DFT results

AgLa2LiO2Se2 [P-4m2]
functional: r2SCAN meta-GGA
remark: doubtful: two programs disagree under PBEsol
extraordinary minus ordinary refractive index: -0.075